DFT results

We ran LDA on MgNi2Te3 in P6322 and found that its DOS near E_F (about ±0.4 eV) is 0.586 states/eV per atom.
We ran HSE06 on Se replacing Te (Se_Te) in tetragonal Cu2NiZnTe4 in I-42m, tetragonal (on 1 of 16 sublattice sites) and found that its DOS near E_F (about ±0.4 eV) is 0.475 states/eV per atom.